First-principles data

1. Si(110) covered with hydrogen except at the reacting site, band of the bend of SiH bonded to three Si (4 modes per cell) at the reacting site after the step Cl* + H* → HCl(g) (at two bonded surface atoms (Si-Cl and Si-H)), lateral cell size 1.3 nm²: DFT-PBEsol (remark: not checked against measurements; the product may have lower forms) out-of-plane IR intensity per cell 1.4 km/mol